Simulation summary

Formula & Space group & Case & Theory & Remark & Result \\
\hline
HfNbV2O8 & #8 & Sc-on-vanadium substitution (6-fold site), sublattice concentration 1/6 & r2SCAN+rVV10 & - & mean density of states in a window of roughly ±0.4 eV centred on EF 0.060 states/eV per atom; near-EF spin polarization 98.61 %; net magnetic moment of the simulation cell (spin only) 7 Bohr magnetons; largest single-site spin moment (m_max) 1.276 Bohr magnetons \\
MoCo5 & #189 & (10-10) surface, thickness t = 15.1 Å & DFT-LDA & - & work function φ 4.45 eV \\
Ru2B3 & #194 & Zr-on-Ru substitution, sublattice concentration 1/16 & optB86b-vdW & doubtful: it includes the strain energy of another functional's geometry & substitutional energy 0.97 eV \\
HfCrP & - & (001)-oriented film, approx. thickness 8 Å, Zr instead of the outermost Hf & hybrid DFT (HSE06) & - & calculated E_gap 0.00 eV \\
Ta5W & Cmmm & (100) surface, 13.8 Å film & hybrid DFT (HSE06) & - & work function φ 4.92 eV \\
Ta5Mo2 & - & (001)-oriented film, approx. thickness: 14 Å, orientation: {310} (parent cubic basis), substitution: Hf for outermost Ta & DFT (PBEsol) & - & average nearest-neighbor distance ⟨dNN⟩ 2.718 angstrom; out-of-plane distance between the outermost atoms 13.27 angstrom; separation between a replacement atom and the closest atom in the rest of the thin film 2.690 angstrom \\
CaMnF6 & #12 & (0 1 0) surface, thickness t = 5.7 Å & DFT-LDA & - & ionisation energy 7.78 eV \\
Hf3TiC2N2 & #12 & - & SG4 & - & mean density of states in a window of roughly ±0.4 eV centred on EF 0.267 states/eV per atom \\
Al2PAs & - & (110)-oriented film, approx. thickness 8 Å, N instead of the outermost As & DFT (r2SCAN) & - & conduction band minimum below the vacuum level 3.80 eV \\
HfFe2Ge & #225 & (1 1 0) surface, thickness t = 8.4 Å & DFT (r2SCAN) & doubtful & work function φ 3.96 eV \\
Ga3AlN3P & #160 & - & DFT (r2SCAN) & - & unit-cell parameter a 6.660 angstrom; c 8.222 angstrom \\
Sr3CaIrO6 & #167 & P-on-O substitution, sublattice concentration 1/24 & DFT (r2SCAN) & doubtful: the cells may differ in a second way, such as a distortion that only some of them made, so their differences needn't come from the stated change & calculated largest eigenvalue gap in the neighborhood of the Fermi level 1.861 eV; calculated energy gap between occupied and unoccupied states 0.153 eV \\